Calculated properties

An O atom (neighbours Ga at 1.87 Å (which has 4 O), Zn at 1.89 Å (4 O), Zn at 1.96 Å (4 O); 2.54 Å from the defect) at an O vacancy (charge 0; the missing O was bonded to 1 In and 3 Zn; nearest metals In at 1.6 Å, Zn at 1.8 Å, Zn at 2.2 Å, Zn at 2.6 Å and In at 3.2 Å) in amorphous InGaZnO4 was studied in LAK on r2SCAN geometries (remark: such values missed their lab check; a learned potential made the glass), where its ¹⁷O QCC (C_Q) equals -4.10 MHz and its EFG asymmetry parameter η equals 0.69.